RPBE run on Si(001)/Si₄O₅N₂ interface, Si dangling bond (backed by three Si, a model of the Pb1 centre) near the interface, 1.0 Å into the Si from interface 2, total charge 0, reaction: Si-H + H2O → Si-OH + H2 (remark: one path at one site in one model; the bonds that change differ from those named; the products have a lower arrangement; not checked against measurements) finished: energy of the final state relative to the neutral passivated site alone and H2O in the gas = 1.15 eV
r2SCAN+rVV10 run on Si_3≡Si• defect near the interface of the HfO₂/SiO₂/Si(001) stack, 0.6 Å into the Si from interface 4, the lower (001) face of Si against SiO2, total charge 0, reaction: Si-H + H2O → Si-OH + H2 (remark: one path at one site in one model; an end point may not be fully relaxed; the products have a lower arrangement; not checked against measurements) finished: energy of the final state relative to the neutral passivated site alone and H2O in the gas = -0.16 eV
RPBE run on O3≡Si• dangling bond near the SiO₂/Si₀.₇₅Ge₀.₂₅(001) interface, with the Si₀.₇₅Ge₀.₂₅ pseudomorphically strained to Si, 3.6 Å into the amorphous SiO2 from interface 2, total charge 0, reaction: Si-H + H2O → Si-OH + H2 (remark: one path at one site in one model; the products have a lower arrangement; not checked against measurements) finished: energy of the final state relative to the neutral passivated site alone and H2O in the gas = -0.12 eV